Simulation summary

When orthorhombic SrCaZr₂O₆ (Imm2) is calculated with HSE, the theoretical lowest direct bandgap is 5.374 eV.
We ran mBEEF on ZnO (F-43m) and found that its theoretical lowest direct bandgap is 1.317 eV. As measured, it has a band gap of 3.27 eV (zinc blende).
When trigonal Si₄Ge₃Sn (P3m1) is calculated with r²SCAN (remark: doubtful: the gap is so narrow that the bands may be crossed or inverted), the theoretical lowest direct bandgap is 0.129 eV.
We ran HSE on AuCuHgGeS4 (I-4) and found that its theoretical lowest direct bandgap is 0.731 eV and its harmonic mean of the directional hole effective masses is 0.270 mₑ.